* Rh3Cu3Ni2 [Amm2]: DFT-LDA (remark: doubtful: it includes the strain energy of another functional's geometry) formation energy referenced to the Cmmm phases of Rh<sub>3</sub>Ni<sub>5</sub> and Rh<sub>3</sub>Cu<sub>5</sub> 32.98 meV per atom
* BaMgAg [I4/mmm], neutral vacancy on the Mg sublattice (VMg), relative to the pure elements, supercell of 30 atoms: SevenNet-l3i5 (machine-learned potential) ΔE<sub>f</sub> 0.45 eV
* RuO<sub>2</sub> [P4<sub>2</sub>/mnm], Pd dopant on a Ru site (PdRu), 1 out of 8: HSE06 hybrid DFT energy of substitution 2.12 eV
* Mg2Al2Se3Te2 [P-3m1], neutral Xe interstitial, 63-atom cell: DD-r²SCANH theoretical largest E<sub>g</sub> near the Fermi energy 3.218 eV, theoretical energy of the lowest unoccupied state relative to the highest occupied state 3.218 eV
* Ba2BiTaO6 [R-3], Zr substituting for Bi, 1 in 4: r²SCAN+rVV10 energy of substitution -5.23 eV
* hexagonal LiMnBO<sub>3</sub>, Zn dopant on a Li site (ZnLi), 1 out of 6: BEEF-vdW (remark: not the ground state; doubtful: the moment doesn't fit the electron count, so bands are partly filled on this k-mesh) total magnetic moment per cell 29.5 μB, largest on-site spin moment 4.435 μB
* TiNbSe<sub>4</sub> [C2/m]: r2SCAN meta-GGA electronic density of states near the Fermi level (within about 0.4 eV) 0.420 states/eV per atom
* galena (PbS) [Fm-3m], Ge dopant on a S site (GeS), 1 out of 16: rVV10 (remark: doubtful) total magnetic moment per cell 0.250 μB, largest on-site spin moment 0.082 μB